formula  space group  case  functional  remark  result
Li-Cu-Sn compound LiCu2Sn  P63/mmc  (10-10) face, 3.6 Å thin film  GGA-PBE  -  work function φ 4.05 eV
Cd3SSe2 (100) surface  I-4m2  6.5 Å thin film  GGA-PBEsol  -  electron affinity 4.21 eV
cobalt  -  (111) film, ~10 Å thick  GGA-PBE  doubtful  lattice parameter along the a axis 2.443 Å
copper germanium selenide  Cc  Cu_Ge^×, cell size N_atoms = 36  GGA-PBE  -  calculated ε(lowest unoccupied) − ε(highest occupied) 0.000 eV
W2S3Se  Cm  -  rev-vdW-DF2  -  mean layer spacing 6.285 Å
CdHgSTe  P3m1  -  PET-OMAD-S (machine-learned potential)  -  cell volume per atom 29.6 Å^3/atom
hafnium tantalum niobium carbide HfTa2NbC4  Cmmm  Vac_Hf^×, cell size N_atoms = 32  r²SCAN  -  average outward relaxation of the first-neighbor shell around the defect 0.033 Å; maximum displacement of a host atom from its unrelaxed position 0.108 Å
FeB-type HfSi  Pnma  (100) surface, 6.9 Å film  PW91  -  DOS within ~0.2 eV of EF 0.488 states/eV per atom